{"formula": "HfO2-MgO-Al2O3 glass (23.8 mol% MgO and 8.1 mol% Al2O3, balance HfO2)", "xc": "r2SCAN+rVV10", "remark": "a learned potential made the glass", "density [g/cm3]": 7.855, "Young modulus [GPa]": 150, "average cation coordination": 5.91, "average bond distance [Å]": 2.061, "ΔE_f [eV/atom]": -3.54}